Calculated properties

LiVN<sub>2</sub> (I-42d), Hg<sub>Li</sub>, 1 in 8; WC (remark: doubtful); net μ<sub>spin</sub> per cell 0.267 μB; largest single-site spin moment (m<sub>max</sub>) 0.049 μB
Sc<sub>6</sub>CuTe<sub>2</sub> (P-62m); LDA (remark: doubtful: it includes the strain energy of another functional's geometry); enthalpy of formation -0.7 eV atom⁻¹
Y<sub>2</sub>Ni<sub>2</sub>Sn (Immm), (010) slab, 5.6 Å film; r2SCAN+rVV10; work function φ 3.8 eV
Nb<sub>4</sub>InGaB<sub>2</sub> (P-6m2), Ga<sub>In</sub><sup>0</sup>, 32-atom cell, from the pure elements; MS1 (remark: doubtful: it includes the strain energy of another functional's geometry); ΔE<sub>f</sub> -0.1 eV
Ti3Ta2NbGe4 (Amm2); PET-OMat-S (machine-learned potential); S-wave velocity of the polycrystalline material 3.177 km s⁻¹; elastic-constant Debye temperature T<sub>D</sub> 413.7 K
Cr<sub>3</sub>GaTiSe<sub>8</sub> (R3m), V<sub>Se</sub><sup>0</sup> (next to 3 Cr), 26-atom cell, from the pure elements; GGA-PBEsol; ΔE<sub>f</sub> 2.4 eV
wolframite-type nickel(II) molybdate, (001) slab, 9.7 Å film; HSE (remark: not the ground state); net magnetization 0.3 μ_B/atom
HfTi<sub>3</sub>C<sub>2</sub>N<sub>2</sub> (Pmmm); LDA; electronic DOS in a window of about ±0.4 eV centered on the Fermi energy 0.306 states/eV per atom
α-TiPt, (110) slab, 7.1 Å film; r²SCAN; surface energy σ 1.9 J/m2
KHBr<sub>2</sub> (I4/mcm); LDA (remark: doubtful); harmonic average of the effective mass of holes over crystal directions 1.040 m_e
Ta4Nb3WIr2 (Amm2); GGA-PBEsol (remark: doubtful: it relaxed to a cell whose proportions differ from the given one's by over 8%); volume 17 Å³/atom
Ca<sub>3</sub>Al<sub>3</sub>Si<sub>2</sub>NbO<sub>14</sub> (P321), Pb<sub>Al</sub>, 1 in 6; LDA (remark: doubtful: it includes the strain energy of another functional's geometry); energy of substitution 7.7 eV
W2MoCrN4 (P-6m2); GGA-PBEsol; bulk modulus B<sub>0</sub> 392 GPa
Ag<sub>5</sub>Al (P-3m1), (10-10) slab, 10.0 Å film; EAM (force field); surface energy σ 1.1 J/m2
Ni<sub>2</sub>Ga<sub>2</sub>Al, slab cut parallel to the (11-20) plane, about 8 Å thick (on the ordered crystal's own axes), with Si for the outermost Al; HSE; electronic DOS in a window of about ±0.2 eV centered on the Fermi energy 0.330 states/eV per atom
HfIrCu<sub>4</sub> (F-43m), Co<sub>Ir</sub>, 1 in 4; GGA-PBEsol; energy of substitution 1.2 eV